## atomic fluorine occupying a subsurface interstice of the stepped Ir(211) facet, 1.4 F/nm², most stable site at a depth of 2.15–4.3 Å
rev-vdW-DF2 results
remark: metastable, as a structure with a displaced host atom lies over 1 eV lower
vertical offset of F above the highest atoms of the clean substrate: -2.96 Å
minimum F–Ir interatomic distance: 2.01 Å
AIM atomic charge q_F: -0.61 e

## saddle point for F migration into the Si/Ti-terminated (210) surface of TiSi, axes b < c < a, the most weakly bound atom of an adsorbed layer of 10.3 F atoms/nm² (10 per cell), with the others left on the surface, between its most stable site on the surface and that up to 2.15 Å deep
rev-vdW-DF2 results
vertical offset of F above the highest atoms of the clean substrate: -1.71 Å
minimum F–Si interatomic distance: 2.10 Å
minimum F–Ti interatomic distance: 2.13 Å
nearest-neighbor F–F distance between this atom and the rest of the layer: 3.87 Å
AIM atomic charge q_F: -0.90 e

## atomic fluorine occupying a subsurface interstice of aluminum/ruthenium-terminated RuAl(110), F coverage 5.3 atoms/nm² (4 per cell), most weakly bound atom at its most stable subsurface site within 2.15 Å of the surface, the rest staying adsorbed
rev-vdW-DF2 results
vertical offset of F above the highest atoms of the clean substrate: -1.48 Å
minimum F–Al interatomic distance: 1.86 Å
minimum F–Ru interatomic distance: 2.13 Å
nearest-neighbor F–F distance between this atom and the rest of the layer: 5.20 Å
AIM atomic charge q_F: -0.94 e